## C8H8BNF2 [P2_1, No. 4]
G₀W₀@r²SCAN results
theoretical smallest vertical QP gap minus fundamental QP gap (G₀W₀ without e–h interaction): 0.07 eV

## GeSiB5 [Cm, No. 8]
G₀W₀@r²SCAN results
theoretical smallest vertical QP gap minus fundamental QP gap (G₀W₀ without e–h interaction): 0.61 eV

## BaIn4Se7 [Pc, No. 7]
G₀W₀@r²SCAN results
theoretical smallest vertical QP gap minus fundamental QP gap (G₀W₀ without e–h interaction): 0.00 eV

## CaHgTi2O6 [I-42m]
G₀W₀@r²SCAN results
theoretical smallest vertical QP gap minus fundamental QP gap (G₀W₀ without e–h interaction): 0.10 eV

## ZrMo2O8 [C2/m, No. 12]
G₀W₀@r²SCAN results
theoretical smallest vertical QP gap minus fundamental QP gap (G₀W₀ without e–h interaction): 0.17 eV

## HgCdBr4 [R-3m]
G₀W₀@r²SCAN results
theoretical smallest vertical QP gap minus fundamental QP gap (G₀W₀ without e–h interaction): 0.00 eV

## CsGaS2-mC16
G₀W₀@r²SCAN results
theoretical smallest vertical QP gap minus fundamental QP gap (G₀W₀ without e–h interaction): 0.06 eV

## Sc3IrO6 [R-3, No. 148]
G₀W₀@r²SCAN results
theoretical smallest vertical QP gap minus fundamental QP gap (G₀W₀ without e–h interaction): 0.00 eV

## Lu2O3 [Pbcn, No. 60]
G₀W₀@r²SCAN results
theoretical smallest vertical QP gap minus fundamental QP gap (G₀W₀ without e–h interaction): 0.14 eV

## CaAuTiNbO6 [R3]
G₀W₀@r²SCAN results
theoretical smallest vertical QP gap minus fundamental QP gap (G₀W₀ without e–h interaction): 0.30 eV

## CaMg2P2 [P-3m1, No. 164]
G₀W₀@r²SCAN results
theoretical smallest vertical QP gap minus fundamental QP gap (G₀W₀ without e–h interaction): 0.98 eV

## LaGaN2 [P3_121, No. 152]
G₀W₀@r²SCAN results
theoretical smallest vertical QP gap minus fundamental QP gap (G₀W₀ without e–h interaction): 0.23 eV